the gas-phase reaction ZnCl2 + H2O → ZnCl(OH) + HCl was studied in ωB97M-V, where its transition-state imaginary wavenumber (magnitude) equals 297 cm^-1, its transition-state O-H bond length (bond being broken) equals 1.510 Å, its transition-state Zn-Cl bond length (bond being broken) equals 2.613 Å, its r‡(Cl···H), forming equals 1.381 Å and its r‡(Zn···O), forming equals 1.829 Å.
a-In-Ga-Zn-O (In:Ga:Zn = 3:1:2) containing an H_i defect (168-atom sample no. 1) was studied in HSE06 (relaxed in HSE06) (remark: a learned potential made the glass; the activation energy is too high, to judge by measurements), where its long-range E$_m$ from the lowest-energy site in the +1 charge state equals 1.08 eV.
Within transition-state theory on ωB97M-V//r²SCAN+rVV10, (3-aminopropyl)triethoxysilane adsorbed on a-Si$_3$N$_4$ with an areal density of 4.3 per nm² for NH$_2$ and 4.3 per nm² for NH (1.16 nm² cell, gas at 10 Pa) (remark: not checked against measurements; crowded by its periodic images; one patch of a glass that a learned potential made; the slab has a lower form) is found to have a log10 θ$_{eq}$ of the intact molecule at 250 °C, neglecting reactions of -3.9.
An O atom (of a hydroxyl; neighbours Ga at 1.96 Å (which has 5 O), Zn at 2.07 Å (5 O), In at 2.55 Å (5 O); H at 1.000 Å; 1.0 Å from the defect) at interstitial H (charge -1; as a hydroxyl; nearest metals Ga at 2.6 Å, Zn at 2.6 Å, Zn at 2.8 Å, In at 2.9 Å and In at 3.1 Å) in amorphous InGaZnO$_4$ was studied in r²SCAN ΔSCF (remark: a learned potential made the glass; metals trap two of the electrons, and in HSE06 such forms are almost never as stable as charge +1; without the cell's charged background, about 0.2 eV higher per unit of positive charge), where its O 1s core-level shift (CLS) from the mean O binding energy in the pristine film equals 0.52 eV.
A Ga atom (bonded to 4 O; 3.96 Å from the defect) at an O vacancy holding one H (charge -1; as H on metal; the missing O was bonded to 2 In, 1 Ga and 1 Zn; nearest metals Ga at 1.8 Å, In at 1.9 Å, Zn at 2.6 Å, In at 3.0 Å and Ga at 3.6 Å) in amorphous 1:3:2 indium-gallium-zinc oxide was studied in HSE06 on r²SCAN geometries (remark: such values missed their lab check; a learned potential made the glass; it may ionize in a larger cell; metals trap two of the electrons, and in HSE06 such forms are almost never as stable as charge +1), where its gallium-71 quadrupolar coupling C_Q equals -21.3 MHz.
The band of the Si-N stretch of NH2 bonded to Si (mixed with the motion of the slab's own bonds; one mode per cell) at the reacting site after the step NH3(g) → NH2* + H* (at two bonded surface atoms (bare Si and bare Si)) on Si(110) covered with hydrogen except at the reacting site (1.3 nm² cell) was studied in r²SCAN+rVV10 (remark: not checked against measurements; this method's intensities are noisy on Si and Ge, and weak ones by twofold or more; the product may have lower forms), where its surface-normal component of the infrared intensity per cell equals 8.6 km/mol.
V_O in monoclinic zirconium dioxide in #14 (threefold O site, charge +2, no free-carrier scattering, 1e20 defects/cm³, averaged over directions) was studied in r²SCAN + T-matrix and Boltzmann transport (remark: this method missed its lab check on dopants that give free carriers; the defect's scattering is probably a little low; the host's anharmonic force constants fit less well than usual; a lower structure may have been missed; this charge state may not be the stable one), where its phononic thermal conductivity k$_{ph}$ at 200 K equals 13.1 W/(m·K), its phononic thermal conductivity k$_{ph}$ at 400 K equals 7.04 W/(m·K) and its phononic thermal conductivity k$_{ph}$ at 600 K equals 5.05 W/(m·K).
the reaction CH3OH* → CH3* + OH* on Si-terminated NiSi2(111) was studied in r²SCAN+rVV10//rev-vdW-DF2 (remark: the same calculation in rev-vdW-DF2 missed its lab check), where its activation energy (E$_a$) relative to the adsorbed reactant state equals 0.83 eV and its saddle-point energy with respect to the gaseous reactant equals 0.24 eV.
Within harmonic transition-state theory on RPBE//rev-vdW-DF2, the reaction MoF3* → MoF2* + F* on Mo/N-terminated β-Mo2N(001) is found to have a log10 of the forward rate coefficient in s⁻¹ at 200 °C of 7.0, a log10 of the forward rate coefficient in s⁻¹ at 300 °C of 8.0, a log10 of the forward rate coefficient in s⁻¹ at 400 °C of 8.7 and a log10 of the reverse rate constant in s⁻¹ at 300 °C, per site at unit coverages of 7.8.
the aqueous cleavage of the Si-O bond of SiF2-O in the ring SiF2O(SiH2O)3 (a cluster model of SiO2) by water (helped by H3PO4) (3 further explicit waters, etchant at 1 mol/L, associative path) was studied in B3LYP-D4/C-PCM (remark: this method missed its lab check), where its ΔG at 25 °C from the lower to the upper of the two points defining the ωB97M-V barrier equals 51.1 kJ/mol.
Within DFT (PBEsol), vacancies created by randomly removing Ta atoms in tantalum disilicide (TaSi$_2$) in #180 (5.8 per 100 lattice sites, or 17% of the Ta sites) is found to have an rms displacement u$_{rms}$ of atoms from their lattice sites of 0.10 Å and a largest principal strain against the perfect crystal at equal volume (in any cell, uncertain by up to 2 points) of 0.7 %.
The reaction La* + 3 F* + 2 HCl(g) → La vacancy + LaFCl2(g) + 2 HF(g) at a top La atom (originally bonded to 9 F) on (0001)-oriented LaF$_3$ surface (1.33 nm² cell) was studied in rev-vdW-DF2//r²SCAN+rVV10 (remark: r2SCAN+rVV10 missed its lab check on which materials etch), where its overall ΔE per removed atom equals 5.51 eV.
Within rev-vdW-DF2, an adlayer of OH on Sc/Si-terminated ScSi(010) (axes c < a < b) (1.16 nm² cell) (remark: the surface itself rearranges) is found to have a WF at 12.0 per nm² of 3.70 eV, an average net Bader charge on each adsorbate at 12.0 nm^-2 of -0.69 e, a WF at 13.8 per nm² of 3.91 eV and an average net Bader charge on each adsorbate at 13.8 nm^-2 of -0.68 e.
Within DFT (r2SCAN), interstitial H in amorphous In-Ga-Zn oxide (In:Ga:Zn = 1:2:1) (charge -1, with H bonded to In at 1.75 Å, and 2.51 Å from the nearest O) (remark: a learned potential made the glass; this method's wavenumbers just missed their lab check) is found to have a highest-frequency H vibrational mode (harmonic) of 1719 cm^-1 and a H Bader charge of -0.41 e.
the gas-phase reaction SbH2(NMe2) → SbH2 + NMe2 was studied in ωB97M-V//PBE0-D3(BJ) (remark: not checked against measurements), where its BDE at 298 K equals 199.9 kJ/mol, its ΔG$_{rxn}$ at 298 K and 1 bar equals 150 kJ/mol, its ΔG$_{rxn}$ at 500 K and 1 bar equals 116 kJ/mol and its ΔG$_{rxn}$ at 700 K and 1 bar equals 84 kJ/mol.
Within r²SCAN-D4//PBE0-D3(BJ), the gas-phase reaction [GaMe2(OAc)]2 → 2 GaMe2(OAc) (remark: not checked against measurements) is found to have a heat of dissociation at 298 K of 78.0 kJ/mol.